Calculated properties

Crystal	Theory	W$_{sep}$ [J/m^2]	Work of adhesion W$_{ad}$ (at most 2γ_metal) [J/m^2]	Young's contact angle [°]	Interlayer distance at the interface [Å]
Ta-ended Ta$_2$N (10$\bar{1}$1)/Au (111) interface	r2SCAN+rVV10	4.14	2.45	0	1.67